Calculated properties

DD-PBE0 on HSE06 geometries gives a defect pair of a Li dopant on an Al site and an Y dopant on an Al site in AlN (charge -1, spin 1/2, about Cs symmetry, nucleus: Al with 4 N at 1.87 to 1.90 Å, 3.09 Å from the atom with the most spin) a quadrupole coupling eQVzz/h of ²⁷Al of -1.70 MHz and a net spin on the atom (in its Voronoi cell) of -0.001 electrons.

ωB97X-D3(BJ) predicts that the gas-phase proton-transfer reaction Zr(NH2)2F2 + NH3 → Zr(NH2)3F + HF has a Zr-N distance (new bond in the first product) of 2.04 Å, a Zr-N Mayer bond order (new bond in the first product) of 1.00, a Hirshfeld charge on the Zr in the first product of 0.83 e, a H-F distance (new bond in the second product) of 0.93 Å and a H-F Mayer bond order (new bond in the second product) of 0.97.

rev-vdW-DF2 predicts that the reaction Al(C2H5)(Cp)* → Al(C2H5)* + (Cp)* on Al/Ru-terminated RuAl(110) has a Al-C distance in the transition state (breaking bond) of 2.77 Å, a magnitude of the transition state's imaginary frequency (rigid slab) of 125 cm-1, a net Bader charge on the adsorbate in the transition state of 0.29 e and a zero-point correction to the forward barrier of -0.02 eV.

HSE06 gives a defect pair of a B dopant on a C site and H in an interstitial position in 3C-SiC (3C polytype, charge +1, spin 1/2, about C2v symmetry, nucleus: Si with 1 H at 1.72 Å, 3 C at 1.84 to 1.89 Å and 1 B at 2.03 Å, 2.03 Å from the atom with the most spin, mean of 2 alike) (remark: probably depends on the cell's size; the isotropic part lacks core polarization) a principal ²⁹Si hyperfine value (smallest in size) of 12.9 MHz, a principal ²⁹Si hyperfine value (middle in size) of 13.7 MHz and a principal ²⁹Si hyperfine value (largest in size) of 14.4 MHz.

LAK on r²SCAN geometries gives a Ga atom (bonded to 4 O; 2.57 Å from the defect) at an O vacancy holding two H (charge 0; as two H on metals; the missing O was bonded to 3 Ga; nearest metals Ga at 1.9 Å, Ga at 2.3 Å, Ga at 2.4 Å, Ga at 2.9 Å and Ga at 3.0 Å) in amorphous InGaO_x (In/Ga = 1/2) (remark: such values missed their lab check; a learned potential made the glass) a quadrupole coupling C_Q of ⁷¹Ga of -17.5 MHz.

optB88-vdW//rev-vdW-DF2 predicts that the reaction SiH2I2* → SiH2I* + I* on Si-terminated tetragonal MoSi2(112) precovered with 5.6 I per nm² (1.24 nm² cell) (remark: not checked against measurements; the surface itself rearranges; the layer rearranges into a higher form than its reference, and a lower one may exist; an adsorbed state may be short-lived; the search may have missed a lower arrangement of the layer) has a reaction energy (each species adsorbed separately) of 0.50 eV.

PBEsol ΔSCF on r²SCAN+rVV10 geometries gives a Mn atom (in C7H9Mn; bonded to 5 C, and to Si of the surface) of the adsorbed product of the step Si-H* + Mn(EtCp)2 → Si-Mn(EtCp)* + EtCpH on Si(100)-(2×1):H with H–Si–Si–H dimers (adsorbed at a surface density of 0.85 × 10¹⁴ per cm²) (remark: its lab check passed, but had no case like this; its calibration, in a metal, may not carry over; the product may have lower forms; less sure, as electrons probably drifted into a level that the hole pulls down; about the mean of a spin-split line; less sure for a transition metal in a compound) a core-level Mn 2p3/2 binding energy (from the vacuum level of the adsorbate-free surface, calibrated to one measured line) of 645.23 eV.

HSE06 on r²SCAN geometries predicts that an O atom (bonded to 3 Ga at 1.85 to 2.00 Å) (the higher in coupling of 2 such) in amorphous Ga2O3 (defect-free, quenched sample 5) (remark: such values missed their lab check; a learned potential made the glass) has a quadrupole coupling C_Q of ¹⁷O of 6.42 MHz.

r²SCAN+rVV10 predicts that the reaction Si-O + HF → Si-F + H-O of one molecule with one Si-O bond in amorphous-phase Na2Si2O5 (in the reactant complex for cleavage of one typical Si–O bond (length 1.67 Å, Si–O–Si angle 128°, Si center bound to 4 O, departing O to 2 Si)) (remark: a learned potential made the glass; other bonds change too) has a distance from the attacked Si to the leaving O of 1.71 Å, a distance from the attacked Si to the molecule's F of 3.45 Å, a distance from the molecule's F to the transferred H of 1.04 Å and a distance from the leaving O to the transferred H of 1.34 Å.

r²SCAN predicts that a complex of added bromine and a trivalent carbon center (back-bonded to three Si) near the interface in SiO2-covered polar-face 4H-SiC (distance from interface 2 0.9 Å, within 4H-SiC, (000-1) C-face in contact with SiO2) (remark: one site in one model; the site was built around H, so may be tight; a lower structure may be missing; its depth differs with its charge; not checked against measurements) has a binding energy (positive if bound) relative to a free Br atom (charge 0 before and after) of 1.48 eV, a binding energy (positive if bound) relative to a free Br atom (Fermi level at the VBM of 4H-SiC) of 1.48 eV, a binding energy (positive if bound) relative to a free Br atom (Fermi level at mid-gap of 4H-SiC) of 1.48 eV and a binding energy (positive if bound) relative to a free Br atom (Fermi level at the CBM of 4H-SiC) of 0.33 eV.

GGA-PBEsol predicts that the band of the Si-C stretch of CH3 bonded to Si (one mode per cell) at the reacting site after the step SiMe3(NMe2) → SiMe3* + NMe2* on bare W(110) (1.1 nm² cell) (remark: such values missed their lab check in r2SCAN+rVV10; the product may have lower forms) has a harmonic wavenumber of 643 cm-1.

r²SCAN predicts that vacancy-assisted Fe migration in hexagonal Pd2Si (P-62m, #189) (substitutional on the Pd site, paired with V_Pd) has a Bader charge of Fe (in the lowest state) of 0.64 e, a magnetic moment of Fe (in the lowest state) of 2.97 μB, a relaxation volume (in the lowest state) of -7.0 Å³, a shortest Fe-Si distance (in the lowest state) of 2.66 Å and a shortest Fe-Pd distance (in the lowest state) of 2.73 Å.

transition-state theory on HSE06-D3(BJ)//r²SCAN+rVV10 with a ωB97M-V cluster correction gives the etch step (*Ge)(*GeH)2Ge• + CH3F(g) → (*Ge)(*GeH)2GeF + CH3(g) (the dangling bond taking F from CH3F) on H-terminated Ge(110) (one H per surface Ge atom) (in-plane cell area of 1.36 nm²) (remark: r2SCAN+rVV10 missed its lab check on barriers; semilocal DFT tends to lower or remove radicals' barriers) a log10 of the rate of crossing the barrier in s⁻¹ (from the gas at 1 Torr, per free site, 25 °C) of -16.1, a log10 of the rate of crossing the barrier in s⁻¹ (from the gas at 1 Torr, per free site, 250 °C) of -7.5, a log10 of the rate of crossing the barrier in s⁻¹ (from the gas at 1 Torr, per free site, 600 °C) of -2.7 and a log10 of the rate constant of crossing the barrier in s⁻¹ (from the adsorbed state, 25 °C) of -9.1.

RPBE on r²SCAN geometries gives Y substituting for Os at the I2 intrinsic stacking fault on (0001) in hexagonal Os (P63/mmc, #194) (remark: not checked against measurements) a segregation energy (on the site nearest the fault plane, negative if bound) of -1.131 eV.

r²SCAN ΔSCF predicts that an O atom (bonded to 3 Hf at 2.01 to 2.15 Å; 2.7 Å from the defect's centre; 4.3 Å into the monoclinic HfO2(010) from the electrode's outer plane) at N on O's site (2.1 Å into the monoclinic HfO2(010) from the electrode's outer plane) in a stack of monoclinic HfO2(010) between TiN(001) electrodes with 3.7 more O per nm² (remark: atoms' shifts narrowly missed their lab check; one small model of the interface) has a core-level O 1s binding-energy shift (relative to the same atom without the defect) of -0.18 eV.

RPBE//rev-vdW-DF2 predicts that SiH2Cl2 adsorbed on Ni/Si-terminated NiSi(111) precovered with 7.8 Ni per nm² (1.16 nm² cell) (remark: the same calculation in rev-vdW-DF2 missed its lab check on clean surfaces; a pose with a barely broken bond is lower; an adsorbed state may be short-lived; it may split as it lands) has an adsorption energy (negative if bound) of -0.92 eV.

rev-vdW-DF2 predicts that O penetration into Ru(10-10) (10 O adatoms per cell (14.4 per nm²), the least tightly bound one going from its lowest-energy absorbed state up to 2.15 Å deep to the lowest-energy one 2.15–4.3 Å deep, the rest staying on the surface) (remark: not checked against measurements) has an overall barrier (without zero-point energy) of 2.24 eV, a zero-point correction to the barrier of -0.03 eV and a rate prefactor (300 °C) of 8.7e+12 s⁻¹.

r²SCAN gives a Zn atom (bonded to 4 O; 3.05 Å from the defect) at an O vacancy with one H 4.0 Å away (charge -1; as H on metal; the missing O was bonded to 2 In and 2 Zn; the metals nearest to the vacant site are In at 1.3 Å, In at 1.7 Å, In at 2.8 Å, Zn at 3.8 Å and Ga at 3.8 Å) in amorphous oxide with a metal composition of In:Ga:Zn = 3:1:2 (remark: not checked against measurements; a learned potential made the glass; metals trap two of the electrons, and in HSE06 such forms are almost never as stable as charge +1; without the cell's charged background, about 0.2 eV higher per unit of positive charge; with the core hole its sign may differ) an initial-state Zn 1s binding-energy shift (relative to its element's mean in the defect-free film) of -0.26 eV and an initial-state Zn 1s binding-energy shift (relative to the same atom without the defect) of -0.02 eV.

r²SCAN+rVV10 predicts that the etch step SF4(g) → F (on 1 Al) + SF3 (on 1 O) (SF4 breaking its S-F bond) on bare (1-102) surface of α-Al2O3 (in-plane cell area of 1.22 nm²) (remark: not checked against measurements) has a reaction energy (from the separated reactants to the product) of -1.89 eV.

r²SCAN+rVV10 gives one CO molecule in amorphous-phase As2Se3 (static, min.-energy site, 1 cell, d(center–nearest atom) = 3.2 Å in pristine glass, min. contact d(O···As) = 3.23 Å) (remark: a learned potential made the glass) a Bader charge of the molecule of -0.08 e, a bond length in the molecule of 1.140 Å, a largest displacement of an atom of the glass of 0.73 Å and a strain energy of the glass of 0.04 eV.

binary-encounter-Bethe (BEB) theory on G0W0 levels//ωB97X-D3(BJ) predicts that gaseous InH2(NH3) (name: amminedihydridoindium) (remark: this method missed its lab check) has a peak total electron-impact ionization cross section of 9.28 Å².

RPBE predicts that Nb/Ti(0001) (single adatom, B step, triangular microfacet) (remark: the same calculation in r2SCAN+rVV10 missed its lab check on barriers; the adatom is metastable, as it's lower once it enters or rearranges the surface; the program warned about an electronic state) has a barrier for descending the step by exchange, from its upper edge of 0.201 eV and a Ehrlich-Schwoebel barrier by exchange (descent saddle less terrace saddle) of 0.109 eV.

r²SCAN-D4/SMD//B3LYP-D4 predicts that the aqueous cleavage of the Si-Si bond of SiH(OSiH3)2-SiH3 (a cluster model of silicon's native oxide) by acid hydrolysis with H3O⁺ (3 further explicit waters, etchant at 1 mol/L, direct path with no adduct) (remark: this method missed its lab check; the change with temperature is unreliable; probably too high, as the hydronium must stay beside the bond) has a log10 of the Eyring rate per bond in s⁻¹ (80 °C, 1 mol/L of etchant) of -11.0 and a log10 of the Eyring rate per bond in s⁻¹ (160 °C, 1 mol/L of etchant) of -8.5.

r²SCAN ΔSCF on r²SCAN+rVV10 geometries gives a Hf atom (bonded to 3 N and 5 C) of intact adsorbed HfCp(NMe2)3 on hydroxylated anatase TiO2(001), with 4.7 terminal OH per nm² (coverage 0.78 per nm²) (remark: its lab check passed, but had no case like this; the real surface's full reconstruction is left out; its calibration, in a metal, may not carry over; at best metastable, as a reacted form is lower; less sure for a transition metal in a compound) a core-level Hf 4f7/2 binding energy (from the vacuum level of the adsorbate-free surface, calibrated to one measured line) of 21.16 eV.

r²SCAN on r²SCAN+rVV10 geometries predicts that an antipolar Pbca ZrO2 (100) slab in vacuum (6 cation layers) (indexing cell 10.1 Å × 5.3 Å × 5.1 Å, H2O uptake of 4 per 27 Å² per side) (remark: the same calculation in r2SCAN+rVV10 missed its lab check; the bare film is only metastable) has an energy change from the bare film (per H2O taken up, negative if favorable) of -1.158 eV.

ωB97M-V/SMD//B3LYP-D4 predicts that the aqueous cleavage of the Si-Si bond of Si(OH)3-SiH2CH3 (a cluster model of carbon-doped silicon) by HF (microsolvated by 3 extra waters, 1 mol/L etchant, associative route) (remark: this method missed its lab check; the change with temperature is unreliable) has a Gibbs energy barrier at 80 °C (largest rise from the reactants or any minimum reached first) of 112.8 kJ/mol and a log10 of the Eyring rate per bond in s⁻¹ (80 °C, 1 mol/L of etchant) of -3.8.

harmonic transition-state theory on rev-vdW-DF2 predicts that the reaction Rh(EtCp)(cod)* → Rh(cyclo[CCH2CH2CHCHCH2CH2CH])(EtCp)* + H* on Rh(100) (cod: 1,5-cyclooctadiene) (remark: this method missed its lab check on barriers; the path may rise further; only an estimate, as no saddle converged; further bonds break past the saddle) has a log10 of the reaction probability per collision from the gas (300 °C) of 0.0.

RPBE on rescaled rev-vdW-DF2 geometries predicts that Mo in place of one Ti atom 0.2 Å below the Si/Ti-terminated Ti5Si3(0001) surface (remark: the same calculation in rev-vdW-DF2 missed its lab check on pure metals) has a substitution energy (Mo taken from solid Mo, Ti returned to solid Ti) of 0.58 eV and a segregation energy (from the like site 5.1 Å deep, negative if this site is favored) of -0.15 eV.

r²SCAN molecular dynamics predicts that the recoil ejection of F from the surface of rearranged form of fluorinated wurtzite ZnO(10-10), with F (outward normal impulse on an outermost fluorine atom bound to the surface via 2 zinc neighbors, 1.34 nm² simulation cell at 0 K) (remark: not checked against measurements) has an outward kinetic energy left to the F once it has escaped (estimated after a recoil of 6.042 eV) of 0.31 eV and an outward kinetic energy left to the F once it has escaped (estimated after a recoil of 8.083 eV) of 2.33 eV.

r²SCAN+rVV10 predicts that a Zn dopant on a Sb site in monoclinic BiSbTe3 (P2/m, #10) (alloy with an ordered atomic arrangement) has a Bader charge of the Zn atom (defect charge -1) of 0.56 e.

optB88-vdW//rev-vdW-DF2 predicts that the reaction SiH3Cl* → SiH2Cl* + H* on Si-terminated MnP-type RhSi(011) (axes b < a < c) precovered with 4.4 CH2CHCH2 per nm² (1.58 nm² cell) (remark: the same calculation in rev-vdW-DF2 missed its lab check on clean surfaces' barriers; the layer rearranges into a higher form than its reference, and a lower one may exist; DFT didn't follow the whole path; it binds differently on the clean surface) has an energy of the transition state less that on the clean surface, both relative to the gas of 0.88 eV.

r²SCAN+rVV10 predicts that a C atom (bonded to 3 H and Si; one of 3 alike) of intact adsorbed SiMe3(NMe2) on bare GaN(10-10) (coverage 1.01 per nm²) (remark: at best metastable, as a reacted form is lower) has a shortest bond length C-H of 1.09 Å, a longest bond length C-H of 1.10 Å, a bond length C-Si of 1.85 Å and a height above the adsorbate-free surface's top heavy atom of 3.1 Å.